DFT results

* scheelite-type BiF₄Li: r2SCAN meta-GGA (remark: without LO-TO splitting) highest phonon wavenumber at q = 0 (without LO–TO splitting) 448 1/cm
* GaLiO₄Ti (Imma, orthorhombic): r2SCANh (remark: without LO-TO splitting) highest phonon wavenumber at q = 0 (without LO–TO splitting) 789 1/cm
* AgAuBr2 (C2/m): HSEsol (remark: without LO-TO splitting) highest phonon wavenumber at q = 0 (without LO–TO splitting) 239 1/cm
* MnSi3P5 (P1): r2SCAN meta-GGA (remark: without LO-TO splitting) highest phonon wavenumber at q = 0 (without LO–TO splitting) 525 1/cm
* GaGeLiO₆Ti (Cm, monoclinic): r2SCAN meta-GGA (remark: without LO-TO splitting) highest phonon wavenumber at q = 0 (without LO–TO splitting) 814 1/cm
* AgAu4I5 (C2221): HSEsol (remark: without LO-TO splitting) highest phonon wavenumber at q = 0 (without LO–TO splitting) 210 1/cm
* Li₃Lu₄Na₃O₉ (Cm, monoclinic): HSE06 hybrid DFT (remark: without LO-TO splitting) highest phonon wavenumber at q = 0 (without LO–TO splitting) 711 1/cm
* Li₂S₃Ti (C2/c, monoclinic): r2SCAN meta-GGA (remark: without LO-TO splitting) highest phonon wavenumber at q = 0 (without LO–TO splitting) 410 1/cm
* Ba₂NbO₆Sb (R3, rhombohedral): r2SCAN meta-GGA (remark: without LO-TO splitting) highest phonon wavenumber at q = 0 (without LO–TO splitting) 795 1/cm
* SrGe(BO3)2 (R-3): r2SCAN meta-GGA (remark: without LO-TO splitting) highest phonon wavenumber at q = 0 (without LO–TO splitting) 1246 1/cm
* NNaSn (P6₃mc, hexagonal): r2SCAN+rVV10 (remark: without LO-TO splitting) highest phonon wavenumber at q = 0 (without LO–TO splitting) 544 1/cm
* O₃W (P2₁/c, monoclinic): r2SCANh (remark: without LO-TO splitting) highest phonon wavenumber at q = 0 (without LO–TO splitting) 1095 1/cm